- Rh self-diffusion along the coincidence interface of Rh(111) with two sheets of graphene, 13:16 interface supercell, layers twisted by 13.9°, graphene lattice strained -1.6% and -1.6%: RPBE+D4 (remark: the same calculation in r2SCAN missed its lab check; an idealized interface; its dispersion energy is unsure) Em of the Rh vacancy along [-101] 1.42 eV, Em of the Rh vacancy along [1-21] 1.42 eV, Rh SIA migration energy along [-101] 0.61 eV, Rh SIA migration energy along [1-21] 0.61 eV
- Rh self-diffusion along the Σ3 (111)[1-10] symmetric tilt grain boundary in fcc Rh: RPBE (remark: the same calculation in r2SCAN missed its lab check) Em of the Rh vacancy along [1-10] 1.51 eV, Em of the Rh vacancy along [11-2] 1.51 eV, Rh SIA migration energy along [1-10] 0.33 eV, Rh SIA migration energy along [11-2] 0.33 eV